* m-hafnium oxide, pair made of an interstitial nitrogen atom and titanium incorporated on the hafnium sublattice, N↑ − N↓ equivalent to 0 μB at q = +1 and 1 μB at q = 0, higher-lying local minimum at q = 0: DD-r2SCAN (remark: one charge is never the lowest (negative U); such values missed their lab check) relaxation energy (charge +1, from the geometry of charge 0) 0.98 eV, Huang Rhys factor (charge +1, from the geometry of charge 0) 18, effective phonon energy (charge +1, along the +1/0 configuration coordinate) 47 meV, relaxation energy (charge 0, from the geometry of charge +1) 1.00 eV, Huang Rhys factor (charge 0, from the geometry of charge +1) 19, effective phonon energy (charge 0, along the +1/0 configuration coordinate) 45 meV
* alpha-Al2O3 [R-3c], As on O's site, net spin 0 μB at charge +5 and 1 μB at charge +4: HISS (remark: it has rearranged away from the named sites; an unsure charge correction; such values missed their lab check) relaxation energy (charge +5, from the geometry of charge +4) 1.32 eV, Huang Rhys factor (charge +5, from the geometry of charge +4) 20, effective phonon energy (charge +5, along the +5/+4 configuration coordinate) 56 meV, relaxation energy (charge +4, from the geometry of charge +5) 1.35 eV, Huang Rhys factor (charge +4, from the geometry of charge +5) 20, effective phonon energy (charge +4, along the +5/+4 configuration coordinate) 58 meV